Calculations on trigonal Sr3Ga3Ge2SbO14 (No. 150) with GGA-PBEsol yield a static dielectric constant of 15.7. Calculations on hexagonal CoCu2Sn2 (No. 187) with HSE yield a formation energy of 0.05 eV atom⁻¹. With LDA, we obtain for rhombohedral In2Al5As6Bi (No. 160) a density of states within about 0.4 eV of the Fermi energy of 0.120 states/eV per atom. With PET-OMAD-S (machine-learned potential), we obtain for monoclinic Cu2Al2SeS3 (No. 5) (+2% uniaxial deformation along [010]) (remark: without LO-TO splitting) a highest-frequency Γ mode without LO–TO splitting of 423 cm-1. With BEEF-vdW, we obtain for tetragonal V3S2 (No. 139) (1.5 GPa) a density of states within about 0.2 eV of the Fermi energy of 0.697 states/eV per atom. Calculations on SrF2 (Pnma) with HSE yield a theoretical energy band gap of 9.41 eV. With optB86b-vdW, we obtain for zinc-blende GaSb (No. 216) (under biaxial strain of +1% in the (001) plane) a lowest optical-branch frequency at the BZ center (negative for an imaginary mode) of 212.4 cm-1. With GGA-PBEsol, we obtain for tetragonal CoCuAl (No. 107) a density of states within about 0.2 eV of the Fermi energy of 0.497 states/eV per atom, a mean carrier speed at the Fermi energy of 3.763 10⁵ m/s, an arithmetic mean of the Voigt and Reuss shear moduli of 81.01 GPa, a Hill-averaged Young's modulus of 210.6 GPa, an elastic constant C11 of 240.1 GPa and an elastic constant C12 of 139.7 GPa. With HSE03, we obtain for Hf2MoIn (Cmmm) a mean atomic volume of 20.1 Å3/atom. Calculations on tetragonal Mg2NbPd3 (No. 123) (under biaxial strain of -1% in the (100) plane) with r²SCAN yield a mean atomic volume of 15.5 Å3/atom. With r²SCAN, we obtain for orthorhombic Au3VS2Te2 (No. 35) a formation energy of -0.28 eV atom⁻¹. Calculations on rhombohedral KNa2LaI6 (No. 146) (under biaxial strain of +1.5% in the (0001) plane, other dimensions fixed) with GGA-PBEsol (remark: without LO-TO splitting) yield a highest-frequency Γ mode without LO–TO splitting of 146 cm-1.